formula, symmetry, functional, result
PdFe5Pt, Cm, DFT (PBEsol), average distance d_avg from Pt to the 12 nearest atoms 2.680 Å; average distance d_avg from Fe to the 12 nearest atoms 2.628 Å
monoclinic Co2PdPtNi5, Cm, r2SCAN meta-GGA, average distance d_avg from Pt to the 12 nearest atoms 2.576 Å; average distance d_avg from Pd to the 12 nearest atoms 2.578 Å
FePt5, C2/m, r2SCAN meta-GGA, average distance d_avg from Pt to the 12 nearest atoms 2.772 Å
orthorhombic NiPt7Cu, Imm2, r2SCAN meta-GGA, average distance d_avg from Pt to the 12 nearest atoms 2.742 Å